DFT results

c-boron nitride, C<sub>N</sub>–C<sub>N</sub> pair, ground-state structure at each charge state q by hybrid DFT (HSE06) (remark: a charge isn't stable at this strain; not checked against measurements) => formation energy shift for q = +1 at E<sub>F</sub> = E<sub>V</sub> under -2% in-plane biaxial strain on (001), energetically preferred orientation 251 meV, formation energy shift for q = +1 at E<sub>F</sub> = E<sub>V</sub> under +2% in-plane biaxial strain on (001), energetically preferred orientation -294 meV, E<sub>form</sub>(ε = -1%) − E<sub>form</sub>(ε = 0), uniaxial σ ∥ [110], q = +1, E<sub>F</sub> = E<sub>V</sub>, lowest-energy orientation 5 meV